DFT results

| compound | symmetry | theory | Bi-s weight at the VB edge [%] |
|---|---|---|---|
| tetragonal Bi(BF₄)F₂ | P4/nmm | DFT-r2SCAN | 28 |